| Formula | Symmetry | Case | Functional | Remark | Result | measured |
|---|---|---|---|---|---|---|
| rhombohedral LaY$_{2}$H$_{6}$F$_{3}$ | R$\bar{3}$m | - | SevenNet-l3i5 (machine-learned potential) | - | shear modulus (Hill average) 26.88 GPa; Young's modulus (Hill average) 73.77 GPa; highest zone-centre vibration of the computed cell 1758 cm⁻¹; energy of mixing from LaH2F and YH2F in the P6/mmm structure 9.357 meV/atom | - |
| orthorhombic TiNiSi$_{2}$ | Pmmn | (100) face, 7.7 Å film | DFT-PBE | - | density of states within about 0.2 eV of the Fermi level 0.546 states/eV per atom | - |
| cotunnite-type CaH$_{2}$ | Pnma | (010) face, 8.8 Å film | DFT-r2SCAN | - | electron affinity 0.9 eV | - |
| aluminum chloride AlCl3 | C2/m, #12 | point defect Vac_Cl⁰ (site 2 of 2), 32-atom simulation cell, +2.4% equibiaxial strain parallel to (001) | HSE06+D4 | - | calculated widest gap near the Fermi level 3.511 eV; calculated gap between filled and empty levels 1.838 eV; net spin moment of the cell 1 μB; largest spin moment on one atom 0.092 μB | - |
| rhombohedral NaYF$_{4}$ | R$\bar{3}$m | (11$\bar{2}$0) face, 5.9 Å film | PET-MAD-S 1.6 (machine-learned potential) | - | surface energy 0.7 J/m2 | - |
| TiPtSi$_{2}$ | - | (010) thin film, about 11 Å thick (on the ordered crystal's own axes) | DFT-PBE | - | density of states within about 0.2 eV of the Fermi level 0.752 states/eV per atom | - |
| trigonal ordered Sn$_{0.375}$Ge$_{0.625}$ | P3m1 | Va$_{\mathrm{Sn}}^{0}$ (site 3 of 3), 32-atom cell, Sn-rich | DFT-PBEsol | doubtful | formation energy 2.1 eV | - |
| rhombohedral Ni$_{2}$Cu$_{3}$ | R$\bar{3}$m | (10$\bar{1}$1) face, 8.7 Å film | RPBE | - | density of states within about 0.2 eV of the Fermi level 0.867 states/eV per atom; spin polarisation near the Fermi level -45.14 %; largest spin moment on one atom 0.607 μB | - |
| orthorhombic ordered Zr$_{0.5}$Ti$_{0.5}$NCl | Pmm2 | 2D sheet, 2 layers | PBE+D3(BJ) | - | hole mass (harmonic mean over directions) 0.320 m_e | - |
| Heusler Ru$_{2}$FeSn | - | (110) face, 6.5 Å film | WC | doubtful: it includes the strain energy of another functional's geometry | surface energy 2.0 J/m2 | - |
| tetragonal Fe$_{2}$CoPd | P4/mmm | (110) face, 3.8 Å film | DFT (LDA) | - | work function 4.9 eV | - |
| monoclinic Hf$_{3}$S$_{4}$Se$_{2}$ | Cm | 2D sheet, 2 layers | vdW-DF-cx | doubtful | ionization potential 5.9 eV | - |
| rhombohedral ordered PdTe$_{1.75}$Se$_{0.25}$ | R3 | - | DFT-PBEsol | - | volume 23 Å³/atom | - |
| HfRu | - | (110) film, about 9 Å thick, with Ti for the outermost Hf | DFT-PBEsol | - | density of states within about 0.2 eV of the Fermi level 0.731 states/eV per atom | - |
| tetragonal ZnSe | I$\bar{4}$m2 | P$_{\mathrm{Se}}$, under -1% of biaxial strain in the (001) plane, 1 in 16 | DFT-PBE | - | substitution energy 1.8 eV | - |
| trigonal ordered Cd$_{0.5}$Zn$_{0.5}$S | P3m1 | Mn$_{\mathrm{Zn}}$ (site 1 of 2), 1 in 8 | DFT-PBEsol | - | substitution energy 0.6 eV | - |
| hexagonal NbC | P6$_{3}$/mmc | (0001) face, 11.1 Å film | DFT-PBE | - | surface energy 1.8 J/m2 | NbC (Fm-3m): mean surface energy = 2.35 J/m² |
| fcc Al | - | (001) face, 6.1 Å film | SevenNet-0 (machine-learned potential) | - | surface energy 0.7 J/m2 | Al (Fm-3m): mean surface energy = 0.98 J/m² |
| Ge5Si | P63mc | neutral Ge vacancy (site 1 of 5), 36-atom cell, Ge-rich | DFT-r2SCAN | doubtful: it includes the strain energy of another functional's geometry | formation energy 3.2 eV | - |
| NbMoSSe3 | P3m1 | neutral S vacancy, 24-atom cell | PBE+D3(BJ) | doubtful: the average over energy may be far from the value at the Fermi level itself, and can even change the other way | density of states within about 0.4 eV of the Fermi level 0.294 states/eV per atom | - |
| GeSe$_{2}$ | - | Al$_{\mathrm{Ge}}$ in a sheet, 8.33% Al | DFT-PBE | - | height between the outermost atoms 3.148 Å; mean distance from the doped site to its 4 nearest neighbours 2.431 Å; change in area per atom -0.835 % | - |
| trigonal InGa$_{2}$N$_{3}$ | P3m1 | Va$_{\mathrm{Ga}}^{0}$ (site 4 of 4), 36-atom cell, from the pure elements | DFT-PBE | - | formation energy 6.5 eV | - |
| rhombohedral ordered Li$_{3}$Cd$_{0.5}$Zn$_{0.5}$ | R$\bar{3}$m | Mn$_{\mathrm{Li}}$ (next to 1 Cd, 10 Li and 3 Zn), 1 in 24 | LAK | - | density of states within about 0.4 eV of the Fermi level 0.327 states/eV per atom; spin polarisation near the Fermi level -4.49 %; net spin moment of the cell 4.663 μB; largest spin moment on one atom 4.228 μB | - |
| triclinic InGa$_{2}$Al$_{3}$As$_{6}$ | P1 | Ge$_{\mathrm{Ga}}$ (site 1 of 2), 1 in 4 | PBE+D3 | - | calculated gap between filled and empty levels 0.000 eV | - |